First-principles data

DD-RSH-CAM gives monoclinic Co1 La1 N3 [C2/m] a calculated widest gap near the Fermi level of 1.320 eV and a calculated gap between filled and empty levels of 1.320 eV.
HSE06 gives the (010) surface of AgZnGaS3 [Cm] (9.5 Å film) a mean distance to the nearest neighbour of 2.302 Å, a distance between the film's outermost nuclei of 8.454 Å and a shortest distance between two atoms of 2.186 Å.
PET-MAD-S 1.6 (machine-learned potential) gives a tetragonal Cl2 Cs2 F2 Pb1(100) slab [I4/mmm] (4.9 Å thin film) a surface energy of 0.18 J/m2.
HSE06 gives a rhombohedral As1 Li1 Sn1(101̄1) slab [R3̄m] (7.2 Å thin film) (remark: doubtful: it includes the strain energy of another functional's geometry) a surface energy of 0.33 J/m2.